compound & functional & remark & result \\
\hline
*CFO → *CO + *F over Ru(0001) & harmonic transition-state theory on optB88-vdW//rev-vdW-DF2 & the same calculation in rev-vdW-DF2 missed its lab check on barriers & log10 of the rate constant of the forward reaction in s⁻¹ at 200 °C 9.6; log10 of the rate constant of the forward reaction in s⁻¹ at 300 °C 10.2; log10 of the rate constant of the forward reaction in s⁻¹ at 400 °C 10.5; log10 of the reverse reaction rate per site in s⁻¹ at unit coverages and 300 °C -0.8 \\
cyclo[CH₂CH₂CH₂CH₂CH₂]* → cyclo[CH₂CH₂CH₂CH₂CH]* + H* on Mo(321) & harmonic transition-state theory on optB88-vdW//rev-vdW-DF2 & the same calculation in rev-vdW-DF2 missed its lab check on barriers & log10 of the rate constant of the forward reaction in s⁻¹ at 200 °C 9.6; log10 of the rate constant of the forward reaction in s⁻¹ at 300 °C 10.1; log10 of the rate constant of the forward reaction in s⁻¹ at 400 °C 10.5; log10 of the reverse reaction rate per site in s⁻¹ at unit coverages and 300 °C 0.6; log₁₀ of the surface reaction probability per collision from the gas phase at 300 °C -1.1 \\
RhCl(PF₃)₂(ads) → RhCl(PF₃)(ads) + PF₃(ads) on Rh(111) & harmonic transition-state theory on r²SCAN+rVV10//rev-vdW-DF2 & the same calculation in rev-vdW-DF2 missed its lab check on barriers; it probably has a faster way to split; the slab's lower magnetic state isn't used & log10 of the rate constant of the forward reaction in s⁻¹ at 200 °C 11.1; log10 of the rate constant of the forward reaction in s⁻¹ at 300 °C 11.5; log10 of the rate constant of the forward reaction in s⁻¹ at 400 °C 11.7; log10 of the reverse reaction rate per site in s⁻¹ at unit coverages and 300 °C 6.8; log₁₀ of the surface reaction probability per collision from the gas phase at 300 °C 0.0 \\
the reaction Ir(C2H4)* → Ir* + C2H4* on Ir(111) & harmonic transition-state theory on RPBE//rev-vdW-DF2 & - & log10 of the rate constant of the forward reaction in s⁻¹ at 200 °C -3.6; log10 of the rate constant of the forward reaction in s⁻¹ at 300 °C -0.9; log10 of the rate constant of the forward reaction in s⁻¹ at 400 °C 1.0; log10 of the reverse reaction rate per site in s⁻¹ at unit coverages and 300 °C 9.0 \\